When orthorhombic BaSi$_2$ (Pnma, no. 62) (-0.75% isotropic strain within the (010) plane) is calculated with r²SCAN, the CBM effective mass is 0.39 mₑ.
We ran MS0 on Al7NSb6 (I-4m2) and found that its CBM effective mass is 0.33 mₑ.
When SbGaS$_3$ (R3m, no. 160) is calculated with r2SCAN+D3(BJ), the CBM effective mass is 0.39 mₑ.
We ran MS0 on TiSiO4 (I-4m2) (remark: doubtful) and found that its CBM effective mass is 1.17 mₑ.
When AuGa2PSe2 (I-4m2) is calculated with TASK, the CBM effective mass is 0.08 mₑ.
When Al4Si3GeO14 (R-3m) is calculated with GGA-PBEsol, the CBM effective mass is 0.44 mₑ.
When HgZn$_3$S$_4$ (P3m1, no. 156) is calculated with GGA-PBEsol, the CBM effective mass is 0.12 mₑ.
We ran TM on Ga7P3As3Sb (Imm2) and found that its CBM effective mass is 0.09 mₑ.